{"formula": "Ta4AuC2P", "sg": "P-6m2", "case": "neutral Au vacancy, 32-atom cell, from the pure elements", "xc": "PET-OMAD-S (machine-learned potential)", "defect formation energy [eV]": 2.20}
{"formula": "Ag3In4Sn", "sg": "P3m1, no. 156", "case": "neutral indium-on-tin antisite defect, supercell size: 32 atoms, reference: pure elements", "xc": "SOGGA11", "remark": "doubtful: it includes the strain energy of another functional's geometry", "defect formation energy [eV]": 0.03}